{"formula": "the reaction Rh(CH2CHCH2)(CO)2* → Rh(CH2CHCH)(CO)2* + H* on Rh(111) precovered with 7.9 CO per nm²", "case": "1.01 nm² cell", "xc": "rev-vdW-DF2", "remark": "this method missed its lab check on clean surfaces' barriers; the barrier may be too high, as the path starts above the reactants' lowest state; the layer rearranges into a higher form than its reference, and a lower one may exist", "forward barrier E_a,fwd, referenced to the adsorbed reactant [eV]": 1.11, "transition-state energy relative to the gas-phase reactant [eV]": -1.08, "transition-state energy relative to that on the clean surface, both referenced to the gas phase [eV]": 1.50}
{"formula": "reaction IrCp(CO)2* → IrCp(CO)* + CO* on Ir(111) precovered with 1.2 (Cp) per nm²", "case": "slab cell with a surface area of 1.61 nm²", "xc": "rev-vdW-DF2", "remark": "this method missed its lab check on clean surfaces' barriers; an adsorbate's ring lies on the surface, and has nearly left its metal", "forward barrier E_a,fwd, referenced to the adsorbed reactant [eV]": 0.40}
{"formula": "the reaction Si2H6* → SiH3SiH2* + H* on Mo(110) precovered with 7.1 F per nm²", "case": "1.12 nm² cell", "xc": "r2SCAN+rVV10//rev-vdW-DF2", "remark": "the same calculation in rev-vdW-DF2 missed its lab check on clean surfaces' barriers; the layer rearranges into a higher form than its reference, and a lower one may exist; an adsorbate has partly split; an adsorbed state may be short-lived; it may split as it lands", "forward barrier E_a,fwd, referenced to the adsorbed reactant [eV]": 0.20}